Computed values

Q: What does HSE06+D3 give for AgCdGaTe3 (Cm)?
A: The volume per atom is 30.7 Å3/atom.

Q: What does r2SCAN+rVV10 give for Ga7In8NiSb16 (Fmm2)?
A: The compression modulus is 50 GPa.

Task: estimate the r2SCAN+rVV10 result for oxygen in an interstitial position in Cd2SeTe2Zn (Cmc2_1).
Answer: binding energy (BE) of one additional O atom 0.66 eV, V(host + one O atom) − V(host) 8.5 Å³ and change in total cell magnetisation on addition of one oxygen atom 0.00 μ_B

Q: What does r²SCAN give for interstitial H in Ni7B3 (P63mc)?
A: The binding energy (BE) of one additional H atom is -0.15 eV, the V(host + one H atom) − V(host) is 3.1 Å³ and the change in total cell magnetisation on addition of one hydrogen atom is 0.00 μ_B.

Q: What does HSE give for In7O32ScV8 (C2/m) (spin-restricted)?
A: The ΔEf is -2.24 eV atom⁻¹.

Q: What does r²SCAN give for Dy2HfO5 (P-1)?
A: The volume per atom is 13.4 Å3/atom.

Task: estimate the RPBE result for the (11-20) face of AlAsSeZn (R3m).
Answer: Ead of O using RPBE 0.20 eV, *CO adsorption energy ΔE from RPBE -0.33 eV and RPBE-calculated ΔE_ads(O) − ΔE_ads(CO) 0.53 eV

Q: What does r2SCAN+U give for the (10-1) face of O5Ti2V (C2/c)?
A: The H adsorption energy at an anion site is -0.41 eV.